Compound & Symmetry & Case & Method & Remark & Result \\
\hline
amorphous gallium-zinc oxide (2:1 Ga:Zn) & - & O atom (bonded to 2 Ga and 1 Zn; 2.86 Å from the defect) at an O vacancy (charge +2; the missing O was bonded to 2 Ga and 1 Zn; nearest metals Zn at 2.2 Å, Ga at 2.9 Å, Ga at 3.4 Å, Ga at 3.4 Å and Zn at 3.4 Å) & DFT (r2SCAN) & not checked against measurements; a learned potential made the glass; includes a lasting rearrangement of the glass; without the cell's charged background, about 0.2 eV higher per unit of positive charge; with the core hole its sign may differ & initial-state O 1s core-level shift (CLS) from the mean O binding energy in the defect-free film -0.18 eV; O 1s binding energy shift without final-state effects, relative to the same atom in the absence of the defect -0.46 eV \\
gaseous ScCl2(NHMe) & - & name: dichloro(methylamido)scandium & binary-encounter-Bethe (BEB) theory on G0W0 levels//ωB97X-D3(BJ) & not checked against measurements & ionization rate constant K$_{iz}$ for Maxwellian electrons at T$_e$ = 2 eV 3.9e-16 m³/s; ionization rate constant K$_{iz}$ for Maxwellian electrons at T$_e$ = 3 eV 3.4e-15 m³/s; ionization rate constant K$_{iz}$ for Maxwellian electrons at T$_e$ = 5 eV 2.3e-14 m³/s; ionization rate constant K$_{iz}$ for Maxwellian electrons at T$_e$ = 10 eV 1.2e-13 m³/s \\
amorphous indium-gallium oxide (1:2 In:Ga) & - & mean spectrum of 8 random O atoms, sample 2, generated by quenching, no defect introduced, smeared by 1 eV, energy axis anchored to the peak position measured for ZnO & LAK with a full core hole on r2SCAN geometries & such values missed their lab check; a learned potential made the glass & onset energy of the oxygen K-edge NEXAFS spectrum at the 0.25 Mb level 531.93 eV; center of gravity of the O K-edge absorption from 528 to 548 eV 538.75 eV; oxygen K-shell absorption peak energy E$_p$ (only peak) 534.7 eV \\
Ta monomer at an A step (square microfacet) on Ni(111) & - & - & transition-state theory on RPBE & the same calculation in r2SCAN+rVV10 missed its lab check on barriers; the adatom is metastable, as it's lower once it enters or rearranges the surface & terrace site-to-site jump frequency per path at 25 °C 7.6e+10 s⁻¹ \\
adsorbed atomic H on (10$\bar{1}$5)-oriented ruthenium precovered with 1.8 × 10¹⁴ EtCp ligands/cm² & - & lateral cell area: 1.69 nm² & RPBE//rev-vdW-DF2 & the same calculation in rev-vdW-DF2 missed its lab check on clean surfaces & energy of formation from H$_2$(g) -0.50 eV \\
(OH + H)/Si(100)-(2×1) (one pair per dimer, all OH on one side of the row) & - & Si atom (bonded to 2 Cl, and to O of the surface) of intact adsorbed SiCl2, coverage = 0.85/nm2 & HSE06 ΔSCF on r2SCAN+rVV10 geometries & its lab check passed, but had no case like this; the surface is metastable, as it has a lower form; at best metastable, as a reacted form is lower & Si 2p3/2 binding energy (referenced to the vacuum level of the adsorbate-free surface, calibrated to one measured line) 106.44 eV; Si 2p3/2 CLS relative to the substrate component 2.75 eV \\
zinc-blende indium(III) phosphide & F$\bar{4}$3m, cubic & Rh on the In site, spin magnetic moments of 2 and 3 μB in charge states 0 and -1, respectively & HSE06 + one-dimensional multiphonon theory & the spin is unsure; from an extrapolated curve; other routes probably dominate; such values missed their lab check badly, and real capture can be far faster & direct MPE hole capture cross section at room temperature (initial charge -1) 7.6e-20 cm²; direct MPE hole capture cross section at 150 K (initial charge -1) 4.6e-22 cm²; direct MPE hole capture cross section at 450 K (initial charge -1) 2e-18 cm²; C$_p$ (300 K, direct multiphonon capture, defect charge q = -1 before capture) 1.1e-12 cm³/s; activation energy of the hole capture cross section near 300 K for charge state -1 0.21 eV \\
substitutional Li on the Ru site in amorphous Ru$_{50}$Ti$_{50}$ & - & avg. over sites & DFT (r2SCAN) & a learned potential made the glass & q$_{Bader}$(Li) 0.81 e; Bader atomic volume of Li 3.0 Å^3; atomic magnetic moment of Li 0 μ_B; d$_{NN}$ of Li 2.51 angstrom \\
monoclinic hafnium dioxide & P2$_1$/c, monoclinic & Ir on the Hf site, charge -2, spin 1/2, about C1 symmetry, nucleus: Ir with 4 O at 1.93 to 2.08 Å and 1 Hf at 2.85 Å, part of the defect and with the most spin & hybrid DFT (HSE06) & this charge is never the stable one & local spin population from Voronoi analysis 0.827 electrons; atomic s spin population ρ$_s$ (PAW sphere) 0.072 electrons; integrated p spin density inside the atomic PAW sphere 0.005 electrons; d-orbital spin population in the atom's PAW sphere 0.788 electrons \\
alpha-quartz germanium oxide & - & vacant O site neighboring Hf on the Ge site, charge +1, spin 1/2, about C1 symmetry, nucleus: O with 2 Ge at 1.74 to 1.75 Å, 3.36 Å from the atom with the most spin & hybrid DFT (HSE06) & this charge is never the stable one & a$_{iso}$(¹⁷O) -6.58 MHz; anisotropic ¹⁷O hyperfine coupling constant b (A∥ = a + 2b) -0.80 MHz; nuclear quadrupole coupling constant of ¹⁷O -7.48 MHz; η$_{EFG}$ 0.63; local spin population from Voronoi analysis 0.012 electrons; atomic s spin population ρ$_s$ (PAW sphere) 0.001 electrons \\
zinc-blende GaP & F-43m & S on P's site next to a vacancy of Ga, charge 0, spin 1, about C3v symmetry, nucleus: P with 4 Ga at 2.36 to 2.37 Å, 3.91 Å from the atom with the most spin, mean of 3 alike & hybrid DFT (HSE06) & the isotropic part lacks core polarization & A$_{iso}$(³¹P) 10.4 MHz; anisotropic part of the ³¹P hyperfine tensor, (A∥ − a$_{iso}$)/2 6.21 MHz \\
Y/W co-doped tetragonal Hf$_{0.5}$Zr$_{0.5}$O$_2$ (P42/nmc) with 6.25% Y and 3.12% W on the cation sites & - & stress-free, Zr$_{15}$Hf$_{14}$Y$_2$WO$_{64}$ SQS supercell, one configuration & DFT (r2SCAN) & the same calculation in r2SCAN+rVV10 missed its lab check & mean static dielectric constant at fixed strain 52.1; lowest principal static κ at fixed strain 20.7; intermediate principal component of the static permittivity tensor (clamped) 56.9; highest principal static relative permittivity at constant strain 78.6 \\
gaseous BCl3(AsH3) & - & name: (arsine)trichloroboron & G0W0@ωB97X-D3(BJ)//ωB97X-D3(BJ) & - & E$_B$ of occupied level 1 (numbered from the HOMO, degenerate levels grouped) 10.5 eV; E$_B$ of occupied level 2 (numbered from the HOMO, degenerate levels grouped) 10.8 eV; E$_B$ of occupied level 3 (numbered from the HOMO, degenerate levels grouped) 11.3 eV; E$_B$ of occupied level 4 (numbered from the HOMO, degenerate levels grouped) 11.9 eV; E$_B$ of occupied level 5 (numbered from the HOMO, degenerate levels grouped) 14.1 eV; E$_B$ of occupied level 6 (numbered from the HOMO, degenerate levels grouped) 14.3 eV \\
amorphous In-Ga oxide (In:Ga = 1:1) & - & O atom (bonded to 2 In and 1 Ga at 1.89 to 2.16 Å), defect-free, quenched sample 5 & LAK on r2SCAN geometries & such values missed their lab check; a learned potential made the glass & NQCC C_Q for ¹⁷O 5.49 MHz \\
W replacing Si at the (131) twin boundary in C54-phase TiSi$_2$ & - & boundary solute density of one atom per 0.73 nm², a, b and c assigned from shortest to longest axis & DFT (r2SCAN) & not checked against measurements & Rice-Wang ΔW$_{sep}$ per solute, most favorable free-surface site on either side of the fracture (< 0 embrittling) 0.13 eV; change in work of separation per area, solute in the most favourable surface site on either side of the fracture 0.03 J/m2; surface segregation energy from a substitutional site in bulk TiSi$_2$, solute at its most stable site on either fracture surface (negative if bound) -0.79 eV \\
Ni at the Σ7 (321)[-111] symmetric tilt grain boundary in bcc Mo & - & 1.08 solute atoms per nm² & DFT (r2SCAN) & this method missed its lab check & lowest segregation energy E$_{seg}$,min with respect to the most stable solute site in bulk Mo (negative if bound) -1.35 eV \\
the reaction Al(C2H5)2* + CuI* → Al(C2H5)2I* + Cu* on Al/Cu-terminated η2-CuAl(001) (axes b < c < a) & - & - & harmonic transition-state theory on r2SCAN+rVV10//rev-vdW-DF2 & the same calculation in rev-vdW-DF2 missed its lab check on barriers & log10 of the forward reaction rate per site in s⁻¹ at unit coverages and 200 °C 3.4; log10 of the forward reaction rate per site in s⁻¹ at unit coverages and 300 °C 5.0; log10 of the forward reaction rate per site in s⁻¹ at unit coverages and 400 °C 6.1; 300 °C reverse rate constant per site at unit coverages, log10(k/s⁻¹) 8.6 \\
MgZn7Se8 & F-43m & interstitial Si, an ordered alloy & DD-RSH-CAM & a lower state may be missing; the guest may have taken a host atom's site; a further charge may be stable; this method missed its lab check & max. stable charge state q 4 e \\
the reaction Hf(cyclo[CCHCHCHCH])Cp(NH)* → HfCp(NH)* + cyclo[CCHCHCHCH]* on Hf/N-terminated HfN(100) & - & - & RPBE//rev-vdW-DF2 & this method puts whole depositions too far uphill & reaction energy E$_{rxn}$, non-interacting separate adsorbates 0.91 eV \\
C-type yttrium(III) oxide & - & Si on the Y site neighboring N on the O site, Y site (6 × O, 2.25–2.33 Å), q = 0 & DFT (r2SCAN) & such values missed their lab check & ΔE$_B$(O 1s) relative to the perfect crystal (initial state, mean of 2 atoms 2.2 Å from the defect centre) 0.59 eV; O 1s initial-state CLS (binding-energy scale, perfect-crystal reference) of one atom at a distance of 2.3 Å from the defect centre 0.38 eV; ΔE$_B$(O 1s) relative to the perfect crystal (initial state, mean of 2 atoms 2.9 Å from the defect centre) -0.59 eV; initial-state O 1s core-level binding-energy shift relative to the perfect crystal (single atom 3.6 Å from the defect center, lower value of the 2 inequivalent sites at that distance) -0.06 eV; initial-state chemical shift of the oxygen 1s binding energy, referenced to the perfect lattice, for the atom with the higher value of 2 distinct kinds lying 3.6 Å from the centre of the defect 0.00 eV; O 1s initial-state CLS (binding-energy scale, perfect-crystal reference) of one atom at a distance of 3.8 Å from the defect centre -0.03 eV \\
beta-gallia & C2/m, monoclinic & vacant Ga site neighboring F on the O site, 4 O around the Ga site (mean 1.84 Å) and 3 Ga around the O site (mean 1.91 Å), M = 2 μ_B for charge 0, 1 μ_B for charge -1 & DD-r2SCAN & - & mass-weighted displacement ΔQ between charge states 0 and -1 2.62 amu^½ Å; ΔR$_{max}$ between charge states 0 and -1 0.23 angstrom \\
wurtzite gallium(III) nitride & - & interstitial F atom neighboring a vacant Ga site, spin magnetic moments of 1 and 0 μB in charge states -1 and -2, respectively & HISS & such values missed their lab check & spectral width of the emission at T = 0 K (e⁻ capture, initial q = -1) 0.44 eV; free-to-bound emission linewidth at 0 K (hole capture in charge state -2) 0.43 eV \\
lone W adatom on 3% biaxially compressed Ta(110) & - & - & transition-state theory on r2SCAN+rVV10 & not checked against measurements & hopping rate per path in the easiest direction at 25 °C 1.0 s⁻¹; hopping rate per path in the easiest direction at 100 °C 310 s⁻¹; hopping rate per path in the easiest direction at 250 °C 200000 s⁻¹; hopping rate per path in the easiest direction at 400 °C 7.4e+06 s⁻¹ \\
gaseous MnCp(SMe2) & - & name: (cyclopentadienyl)(dimethyl sulfide)manganese & ωB97M-V//ωB97X-D3(BJ) & not checked against measurements & adiabatic ionization energy (AIE) 4.82 eV \\
ZB gallium(III) arsenide & - & interstitial W atom, charge +1, spin 1/2, about C3v symmetry, nucleus: Ga with 4 As at 2.40 to 2.59 Å and 1 W at 2.58 Å, 2.58 Å from the atom with the most spin, mean of 3 alike & hybrid DFT (HSE06) & - & local spin population from Voronoi analysis 0.005 electrons; atomic s spin population ρ$_s$ (PAW sphere) -0.003 electrons; integrated p spin density inside the atomic PAW sphere -0.006 electrons; d-orbital spin population in the atom's PAW sphere 0.006 electrons \\
the reaction Rh(cod)(Cp)* → Rh(Cp)* + cod* on Rh(211) precovered with 7.9 O per nm² & - & 1.78 nm² cell, cod: 1,5-cyclooctadiene & optB88-vdW//rev-vdW-DF2 & the same calculation in rev-vdW-DF2 missed its lab check on clean surfaces' barriers; DFT didn't follow the whole path; the clean surface's value is doubtful; it binds differently on the clean surface & change in transition-state energy from the clean surface, with both energies relative to the gas 2.27 eV \\
Co(CO)$_2$(NO)* → Co(CO)(NO)* + CO* on Co(0001) & - & - & RPBE//rev-vdW-DF2 & this method puts whole depositions too far uphill; a ligand is bound by another atom than usual & reaction energy E$_{rxn}$, non-interacting separate adsorbates -0.21 eV \\
α-quartz SiO$_2$(0001) slab with 9.7 F per nm² and 5.6 adsorbed HF per nm² & - & A = 1.44 nm² per surface cell & HSE06//r2SCAN+rVV10 & a rebuilt layer, which a real surface needn't reach & vacuum level shift relative to the unmodified surface, referenced to the electrostatic potential deep in the slab 0.29 eV \\
a-In–Ga–Zn–O with cation ratio In:Ga:Zn = 1:1:4 & - & Zn atom (bonded to 4 O; 2.61 Å from the defect) at an O vacancy (charge +2; the missing O was bonded to 1 In and 2 Zn; nearest metals Zn at 1.9 Å, Zn at 2.2 Å, Zn at 2.6 Å, In at 3.0 Å and In at 3.4 Å) & HSE06 on r2SCAN geometries & such values missed their lab check; a learned potential made the glass & ⁶⁷Zn quadrupole coupling constant (C_Q) -14.2 MHz \\
alpha-aluminium oxide & - & vacant Al site neighboring Mg on the Al site, energetically preferred configuration in each charge state & hybrid DFT (HSE06) & the spin is unsure; not checked against measurements & relaxation volume (charge state -1, electron reservoir at the VBM) 6.6 Å^3; relaxation volume for q = -1, E$_F$ at the CBM -1.6 Å^3 \\
(0001) face of β-Si$_3$N$_4$ bearing 6.0 NH$_2$ and 6.0 NH per 100 Å² & - & reaction N-AlMe(NH2)* + NH3 → N-Al(NH2)2* + CH4 (co-reactant's ligand exchange; following N-H* + AlMe3 → N-AlMe2* + CH4 and then N-AlMe2* + NH3 → N-AlMe(NH2)* + CH4; the grafted Al is bonded to one N and two NH2 of the surface), lateral cell size 1.50 nm² & HSE06-D3(BJ)//r2SCAN+rVV10 with a ωB97M-V cluster correction & r2SCAN+rVV10 missed its lab check on barriers & E$_a$ (from the adsorbed state) 1.81 eV; TS energy relative to isolated reactants 1.38 eV; E$_b$,rev from an intermediate state 2.43 eV \\
gaseous Mg(NH2) & - & name: amidomagnesium & binary-encounter-Bethe (BEB) theory on G0W0 levels//ωB97X-D3(BJ) & this method missed its lab check & σ$_{max}$ (total electron-impact ionization) 6.73 Å² \\